Simulation summary

Compound  Case  Method  Remark  Vertical photoionization energy (hole release from charge +3) [eV]
m-HfO2  Br atom occupying an O lattice site, O site, CN = 3 (Hf), d_avg = 2.08 Å, M = 0 μB (q = +3), 1 μB (q = +2)  r2SCAN  it has rearranged away from the named sites; one charge is never the lowest (negative U); the host also self-traps holes; such energies were too low in their lab check  2.95